{"compound": "clean TiN(100) surface", "system": "tricarbonyl(trimethylenemethane)ruthenium adsorbed on a full inhibitor layer of pinacolborane (bound by HBpin → HBpin*; 2.2 per nm²), A = 1.78 nm² per cell", "method": "r2SCAN+rVV10", "remark": "not checked against measurements", "adsorption energy for molecular (undissociated) adsorption, negative if favorable [eV]": -0.42}